Computed values

## (101) surface of α-cristobalite SiO₂ with 4.9 Q³ silanols/nm², band of the rock of CH3 bonded to N (mixed with the antisymmetric deformation of CH3 bonded to N; the highest in wavenumber of 3 such; 2 modes per cell) at the reacting site before the step O-Hf(C5H5)(NMe2)2* → O-HfH(C5H5)(NMe2)* + MeN=CH2 (earlier: HfCp(NMe2)3 binds at O-H and loses NMe2 as HNMe2), 1.6 nm² supercell
r²SCAN+rVV10 results
share of the named motion in the band: 64 %